DFT (r2SCAN) gives a Zn atom (neighbours O at 1.93, 2.01 and 2.06 Å; H at 1.89 Å; nearest metal In at 2.79 Å; 1.77 Å from the defect) at an O vacancy holding one H (charge 0; as H on metal; the missing O was bonded to 3 In and 1 Zn; nearest metals Zn at 1.8 Å, In at 1.9 Å, In at 2.3 Å, In at 2.3 Å and Ga at 3.5 Å) in a-InGaZnO4 (remark: a learned potential made the glass; it may ionize in a larger cell; this form is never the stable one in HSE06) a s-orbital spin population in the atom's PAW sphere of 0.023 electrons, an atomic p spin population (PAW sphere) of 0.019 electrons and a l = 2 spin population in the atom's PAW augmentation sphere of 0.013 electrons.